{"compound": "reaction TiBr4* + Si* → TiBr3* + SiBr* on Si/Ti-terminated C54-TiSi2(131) (axes a < b < c)", "method": "harmonic transition-state theory on rev-vdW-DF2", "remark": "this method missed its lab check on barriers", "log10 of the forward rate constant in site⁻¹ s⁻¹ at 200 °C and unit coverages": 1.6, "log10 of the forward rate constant in site⁻¹ s⁻¹ at 300 °C and unit coverages": 3.5, "log10 of the forward rate constant in site⁻¹ s⁻¹ at 400 °C and unit coverages": 4.9, "log10 of the site-normalized backward rate constant in s⁻¹ at unit coverages, 300 °C": 7.5}
{"compound": "surface reaction MoO₂(NH₃)Br(ads) → MoO₂(NH₃)(ads) + Br(ads) on the Mo/N-terminated (001) plane of β-Mo₂N", "method": "harmonic transition-state theory on rev-vdW-DF2", "remark": "this method missed its lab check on barriers; the barrier may be too low, as DFT didn't follow the whole path", "log10 of the forward rate coefficient in s⁻¹ at 200 °C": 9.2, "log10 of the forward rate coefficient in s⁻¹ at 300 °C": 9.8, "log10 of the forward rate coefficient in s⁻¹ at 400 °C": 10.2, "log10 of the site-normalized backward rate constant in s⁻¹ at unit coverages, 300 °C": 4.0}
{"compound": "breakdown of CH₂NH₂ already adsorbed on Al/Ni-terminated NiAl(110) into CH₂* and NH₂*", "method": "harmonic transition-state theory on RPBE//rev-vdW-DF2", "log10 of the forward rate coefficient in s⁻¹ at 200 °C": 1.7, "log10 of the forward rate coefficient in s⁻¹ at 300 °C": 3.8, "log10 of the forward rate coefficient in s⁻¹ at 400 °C": 5.3, "log10 of the site-normalized backward rate constant in s⁻¹ at unit coverages, 300 °C": 4.8}
{"compound": "the reaction SiH2CH3* → SiHCH3* + H* on Si-terminated hexagonal MoSi2(10-11)", "method": "harmonic transition-state theory on rev-vdW-DF2", "remark": "this method missed its lab check on barriers", "log10 of the forward rate coefficient in s⁻¹ at 200 °C": 10.6, "log10 of the forward rate coefficient in s⁻¹ at 300 °C": 11.0, "log10 of the forward rate coefficient in s⁻¹ at 400 °C": 11.3, "log10 of the site-normalized backward rate constant in s⁻¹ at unit coverages, 300 °C": 6.5}
{"compound": "direct dissociation of CF* to adsorbed C and adsorbed F over Rh(111)", "method": "harmonic transition-state theory on optB88-vdW//rev-vdW-DF2", "remark": "the same calculation in rev-vdW-DF2 missed its lab check on barriers", "log10 of the forward rate coefficient in s⁻¹ at 200 °C": -2.2, "log10 of the forward rate coefficient in s⁻¹ at 300 °C": 0.5, "log10 of the forward rate coefficient in s⁻¹ at 400 °C": 2.4, "log10 of the site-normalized backward rate constant in s⁻¹ at unit coverages, 300 °C": 3.4}
{"compound": "CFO* → CO* + F* on Co(0001)", "method": "harmonic transition-state theory on optB88-vdW//rev-vdW-DF2", "remark": "the same calculation in rev-vdW-DF2 missed its lab check on barriers", "log10 of the forward rate coefficient in s⁻¹ at 200 °C": 10.8, "log10 of the forward rate coefficient in s⁻¹ at 300 °C": 11.2, "log10 of the forward rate coefficient in s⁻¹ at 400 °C": 11.5, "log10 of the site-normalized backward rate constant in s⁻¹ at unit coverages, 300 °C": -1.5}
{"compound": "reaction Ti(N(CH3)2)2Cl* + AlH(CH3)2Cl* → Ti(N(CH3)2)2(CH3)Cl* + AlH(CH3)Cl* on Al-terminated Al3Ti(110)", "method": "harmonic transition-state theory on r2SCAN+rVV10//rev-vdW-DF2", "remark": "the same calculation in rev-vdW-DF2 missed its lab check on barriers", "log10 of the forward rate constant in site⁻¹ s⁻¹ at 200 °C and unit coverages": 2.6, "log10 of the forward rate constant in site⁻¹ s⁻¹ at 300 °C and unit coverages": 4.1, "log10 of the forward rate constant in site⁻¹ s⁻¹ at 400 °C and unit coverages": 5.2, "log10 of the site-normalized backward rate constant in s⁻¹ at unit coverages, 300 °C": 6.3}
{"compound": "CHNH₂* dissociation to CNH₂* + H* over Si-terminated TiSi(210) (lattice constants b < c < a)", "method": "harmonic transition-state theory on RPBE//rev-vdW-DF2", "log10 of the forward rate coefficient in s⁻¹ at 200 °C": 3.8, "log10 of the forward rate coefficient in s⁻¹ at 300 °C": 5.4, "log10 of the forward rate coefficient in s⁻¹ at 400 °C": 6.6, "log10 of the site-normalized backward rate constant in s⁻¹ at unit coverages, 300 °C": 8.8}
{"compound": "reaction (Cp)* → CHCHCHCHCH* on Si-terminated NiSi2(111)", "method": "harmonic transition-state theory on optB88-vdW//rev-vdW-DF2", "remark": "the same calculation in rev-vdW-DF2 missed its lab check on barriers", "log10 of the forward rate coefficient in s⁻¹ at 200 °C": -5.1, "log10 of the forward rate coefficient in s⁻¹ at 300 °C": -2.1, "log10 of the forward rate coefficient in s⁻¹ at 400 °C": 0.0, "common logarithm of the rate constant of the back reaction in s⁻¹ at 300 °C": 1.9}
{"compound": "cyclo[CCHCHCHCHCH](ads) → CHCHCHCHCCH(ads) on Mo(111)", "method": "harmonic transition-state theory on RPBE//rev-vdW-DF2", "log10 of the forward rate coefficient in s⁻¹ at 200 °C": 7.3, "log10 of the forward rate coefficient in s⁻¹ at 300 °C": 8.3, "log10 of the forward rate coefficient in s⁻¹ at 400 °C": 9.1, "common logarithm of the rate constant of the back reaction in s⁻¹ at 300 °C": 4.2}
{"compound": "the reaction SiCl3I* → SiCl2I* + Cl* on Ni-terminated δ-Ni2Si(100) (axes b < a < c)", "method": "harmonic transition-state theory on optB88-vdW//rev-vdW-DF2", "remark": "the same calculation in rev-vdW-DF2 missed its lab check on barriers; the saddle is mainly another motion than the bond's breaking", "log10 of the forward rate coefficient in s⁻¹ at 200 °C": 8.9, "log10 of the forward rate coefficient in s⁻¹ at 300 °C": 9.6, "log10 of the forward rate coefficient in s⁻¹ at 400 °C": 10.0, "base-10 logarithm of the reactive sticking coefficient at 300 °C": 0.0}
{"compound": "the reaction Al(CH3)3Cl* → Al(CH3)3* + Cl* on W(110)", "method": "harmonic transition-state theory on optB88-vdW//rev-vdW-DF2", "remark": "the same calculation in rev-vdW-DF2 missed its lab check on barriers; a bond is so stretched that an adsorbate may be little more than its pieces; the barrier may be far too high, as the path may not begin at the reactant's lowest pose; further bonds break past the saddle", "log10 of the forward rate coefficient in s⁻¹ at 200 °C": 0.8, "log10 of the forward rate coefficient in s⁻¹ at 300 °C": 3.2, "log10 of the forward rate coefficient in s⁻¹ at 400 °C": 4.8}